According to PET-OMat-S (machine-learned potential), trigonal C2Hf3S2Zr (P-3m1, #164) has a modulus of rigidity (Hill average) of 120.7 GPa, a polycrystalline Young's modulus (Hill) of 290.1 GPa, a Γ-point frequency of the computational cell's topmost phonon branch of 595.4 1/cm, a ΔE relative to the P3m1 configuration of -0.032 meV per atom, a ν_VRH of 0.202 and a longitudinal sound velocity vl (polycrystalline) of 5.735 km/s. According to HSE06 hybrid DFT, orthorhombic AlGaNiPt2Ti (Pmm2, #25) (Pmm2 order with 50% unlike pairs) (remark: doubtful: it includes the strain energy of another functional's geometry) has an energy difference ΔE with respect to the Pmm2 arrangement having 0% dissimilar-atom pairs of -7.971 meV per atom. According to PET-OMat-S (machine-learned potential), orthorhombic Cu2FeGeSe4 (Pmn21, #31) (remark: not the ground state) has a ΔHf of -0.2 eV atom⁻¹. According to MS2, cubic HfO3Pb has a ΔHf of -2.5 eV atom⁻¹. According to MACE-MPA-0+D3(BJ) (machine-learned potential), orthorhombic Ba3SSi (Imma, #74) has a ΔHf of -0.9 eV atom⁻¹. According to BEEF-vdW, monoclinic Cu2O10P2U (C2/m, #12) (+3% biaxial strain in the (010) plane) has a maximum local spin moment of 0.614 μB. At the r2SCAN meta-GGA level, orthorhombic B8CrW (Pmn21, #31) shows a lattice parameter a of 2.924 Å, a lattice parameter b of 11.24 Å, a c of 4.866 Å, a ρ_calc of 6.693 g/cm³, an average distance from each atom to its closest neighbor of 1.835 Å and a shortest B–X distance (X in the first shell) of 1.719 Å. At the r2SCAN meta-GGA level, monoclinic Ag2CdPbS3Te (Cm, #8) shows a ΘD (elastic) of 164.3 K.